compound; space group; method; bulk elastic modulus [GPa]; lab value
Cu7Ga; Fm-3m; PET-OMat-S (machine-learned potential); 134; -
scheelite SrWO4; I41/a; PET-OMAD-S (machine-learned potential); 70; bulk modulus = 64 GPa
YHCl2; P63/mmc; rVV10; 33; -
NaAgMgSiTe4; I-4; DFT-PBEsol; 32; -
Sr2GaO4; I4/mmm; DFT-PBEsol; 114; -
NbIrSi2; Pmc21; PET-OMat-S (machine-learned potential); 192; -
BaLaTi2O5; P4/mmm; MACE-MPA-0 (machine-learned potential); 152; -
RhPdZnAl; P4mm; DFT-PBEsol; 187; -
LiZn2AlS4; I-42m; DFT-PBEsol; 63; -
NaRb2TeF; P4/mmm; DFT-PBEsol; 23; -
Cu2NiSiSe2Te2; C2; PET-OMat-S (machine-learned potential); 62; -
La2Ag2SiGa; P3m1; DFT-PBEsol; 74; -
Cs4CuBr3; Cmmm; PET-MAD-S 1.6+D3(BJ) (machine-learned potential); 11; -
KPdO6Br; P312; DFT (LDA); 69; -
Hf2TiC2; R-3m; DFT-PBEsol; 167; -
Rb2Au2Se3S; Amm2; DFT-PBEsol; 23; -